Formula  Space group  Functional  Result
Mg14AgAl  P4/mmm  DFT-r2SCAN  electrons per atom (filled shells, Ag 4d) 9.9; band centre from the Fermi level (filled shells, Ag 4d) -5.23 eV; electrons per atom (filled shells, Al 3p) 3.6; band centre from the Fermi level (filled shells, Al 3p) -2.59 eV
Cu3GaGe  Pmmn  DFT-r2SCAN  formation energy 0.01 eV/atom